β1-Cu3Al (Fm-3m, cubic), isolated Sb solute atom; r2SCAN; Al-site substitutional solution enthalpy of Sb: 0.96 eV; enthalpy of solution of Sb substituting for Al at the solubility limit: 0.96 eV; Sb_Al defect relaxation volume ΔV_rel: 9.2 Å3; binding energy E_bind of the Sb–vacancy pair (Sb on the Al sublattice): 0.30 eV